Within GGA-PBE, AlIn2P2As in P3m1 (pressure: 1 GPa) (remark: without LO-TO splitting) is found to have a top optical phonon of 419 cm-1.
Within r²SCAN+D3(BJ), Bi in Pmma (initial space group P2/m) is found to have a mean Fermi velocity of 16.00 10⁵ m/s.
Within PBE+D3(BJ), Fe4S3Te in P4mm (+2% biaxial strain in the (001) plane) (remark: doubtful) is found to have a calculated band gap of 0.00 eV.
Within GGA-PBE, CoFeNa2As2 in P-4m2 is found to have a volume of 17.6 Å³/atom.
Within GGA-PBEsol, Cr3VSi4 in R3 ((0001)-plane biaxial strain: +2.4%, cell clamped out of plane) is found to have a mean distance to the nearest neighbour of 2.340 Å, a shortest distance from Si to its first shell of neighbours of 2.323 Å and a longest distance from Si to its first shell of neighbours of 2.919 Å.
Within LAK, GeSi2O6 in C222 (+0.5% uniaxial strain parallel to [010]) is found to have a calculated band gap of 4.87 eV.
Nb4S3Se4Te in P3m1 (on the lattice of Mo4S3Se4Te) was studied in rev-vdW-DF2 (remark: doubtful), where its density of states within about 0.4 eV of the Fermi level equals 0.791 states/eV per atom.
Co in Fm-3m was studied in revPBE, where its elastic Debye temperature equals 488.2 K. Experimentally, it has a Debye temperature of 410 K (cubic).